Computed values

crystal  symmetry  method  N(E) within ~0.4 eV of E_F [states/eV per atom]
monoclinic Si7CGe6  Cm  LAK  0.043